According to r2SCAN+rVV10, Cu-site Ni (Ni_Cu) in V4AuCuC2 (space group P-6m2, No. 187) (1 out of 4) has a substitution energy of -0.26 eV.

According to r2SCAN+rVV10, Mn substituting for Ir in Ca2IrRh3 (space group R-3m) (1 in 4) (remark: doubtful: it includes the strain energy of another functional's geometry) has a substitution energy of -0.22 eV.

At the vdW-DF3-opt1 level, Ge-site Sb (SbGe) (next to 1 Ge and 3 Si) in Ge3Si7C2 (space group P3m1, No. 156) (1 out of 12) (remark: doubtful: it includes the strain energy of another functional's geometry) shows a substitution energy of 1.13 eV.

According to LDA, Ru-site Ag (AgRu) in MgRuIn2 (space group Cmcm, No. 63) (1 out of 6) (remark: doubtful: it includes the strain energy of another functional's geometry) has a substitution energy of -0.29 eV.

According to LDA, Pb-site Al (AlPb) (site 1 of 2) in MgPb4S5 (space group C2/m, No. 12) (1 out of 12) (remark: doubtful: it includes the strain energy of another functional's geometry) has a substitution energy of -0.23 eV.

At the r2SCAN level, Ni-site Cu (CuNi) (4-fold site) in Sr2PtNi3Ge4 (space group C222, No. 21) (1 out of 9) shows a substitution energy of 0.25 eV.

At the PET-OMat-S (machine-learned potential) level, vanadium-site Zn (Zn_V) (site 1 of 3) in V5S8 (space group C2/m, No. 12) (1 out of 10) shows a substitution energy of 1.36 eV.

At the HSE06 level, Zn-site Pt (PtZn) in stannite Cu2ZnGeTe4 (1 out of 4) (remark: doubtful: it includes the strain energy of another functional's geometry) shows a substitution energy of 1.30 eV.

At the WC level, In-site Zn (ZnIn) (site 3 of 3) in In7GaAs8 (space group I-4m2, No. 119) (1 out of 14) (remark: doubtful: it includes the strain energy of another functional's geometry) shows a substitution energy of 0.57 eV.

According to HSE06, Rh-site Cu (CuRh) in BaRhPt2Ga4 (space group R-3m, No. 166) (1 out of 4) has a substitution energy of 1.17 eV.

At the optB88-vdW level, Fe-site Au (AuFe) in B2 FeSi (1 out of 16) (remark: doubtful: it includes the strain energy of another functional's geometry) shows a substitution energy of 4.07 eV.

At the PBEsol level, P-site As (AsP) in ScAgP2O7 (space group C2, No. 5) (1 out of 6) shows a substitution energy of 3.83 eV.

At the r2SCAN level, N-site O (ON) (site 1 of 4) in GaAl4BN6 (space group P3, No. 143) (1 out of 18) shows a substitution energy of -0.28 eV.

According to r2SCAN, Al-site Zn (ZnAl) in BaMg5Al2 (space group Immm, No. 71) (1 out of 16) has a substitution energy of -0.06 eV.

According to rev-vdW-DF2, Se-site P (PSe) (site 1 of 4) in 4H-NbSe2 (space group P-6m2, No. 187) (1 out of 24) has a substitution energy of 1.31 eV.

At the r2SCAN+SOC level, I substituting for Se (site 1 of 4) in TaSe2 (space group P-6m2) (1 in 24) (remark: doubtful: it includes the strain energy of another functional's geometry) shows a substitution energy of 0.40 eV.

According to PBEsol, Na-site Zn (ZnNa) in NaTlO2 (space group I4_1/amd, No. 141) (1 out of 8) has a substitution energy of 0.79 eV.

According to r2SCAN, vanadium-site W (W_V) in BaHfV2O8 (space group P-3m1, No. 164) (1 out of 6) (remark: doubtful) has a substitution energy of 2.25 eV.

At the HSE06 level, N-site C (CN) in LiCa2NSe (space group P4/mmm, No. 123) (1 out of 8) shows a substitution energy of 4.13 eV.

According to HSE06, Sn substituting for Si (4-fold site) in Ce2Si7 (space group Cmmm) (1 in 28) (remark: doubtful: it includes the strain energy of another functional's geometry) has a substitution energy of 0.93 eV.

According to r2SCAN+D3(BJ)+SOC, Se-site I (ISe) (site 1 of 4) in TiSn2S2Se4 (space group Cm, No. 8) (1 out of 12) (remark: doubtful: it includes the strain energy of another functional's geometry) has a substitution energy of -0.29 eV.

At the r2SCAN level, Ba-site K (KBa) in Ba2Mg17 (space group R-3m, No. 166) (1 out of 4) shows a substitution energy of 1.31 eV.

According to WC, Se substituting for S (next to 3 Al and 1 Zn) in ZnAl5S8 (space group F-43m) (1 in 32) (remark: doubtful: it includes the strain energy of another functional's geometry) has a substitution energy of 0.72 eV.

At the r2SCAN level, Br-site S (SBr) (4-fold site) in TlSnBr3 (space group Cmcm, No. 63) (1 out of 18) (remark: doubtful) shows a substitution energy of 1.35 eV.

According to SevenNet-0 (machine-learned potential), Co substituting for Zn (site 2 of 2) in 4H-ZnS (space group P63mc) (1 in 16) has a substitution energy of 1.63 eV.

At the r2SCAN level, Al substituting for Ni in V3Ni (space group Pm-3n) (1 in 8) shows a substitution energy of -0.09 eV.

According to PBEsol, P-site Br (BrP) in chalcopyrite ZnSiP2 (space group I-42d, No. 122) (1 out of 16) has a substitution energy of 1.78 eV.

At the LDA level, Li-site Zn (ZnLi) in KLi2As (space group Pmmn, No. 59) (1 out of 32) (remark: doubtful: it includes the strain energy of another functional's geometry) shows a substitution energy of 1.40 eV.

At the optB88-vdW level, Sn-site Sb (SbSn) (site 1 of 2) in ZrSnS3Se (space group P3m1, No. 156) (1 out of 6) (remark: doubtful: it includes the strain energy of another functional's geometry) shows a substitution energy of 0.95 eV.

At the AM05 level, Sc-site Ta (TaSc) in Mg2ScPd (space group Cmcm, No. 63) (1 out of 6) (remark: doubtful: it includes the strain energy of another functional's geometry) shows a substitution energy of 2.13 eV.

At the HSE06 level, Ir-site Pt (PtIr) (next to 6 Hf, 4 Ir and 2 Mg) in MgHf5Ir6 (space group C2/m, No. 12) (1 out of 12) shows a substitution energy of 0.22 eV.

At the HSE06 level, Se substituting for Te (next to 1 Ac, 3 Na and 2 Sb) in Na2AcSbTe4 (space group P2/m) (1 in 16) (remark: doubtful: it includes the strain energy of another functional's geometry) shows a substitution energy of -0.30 eV.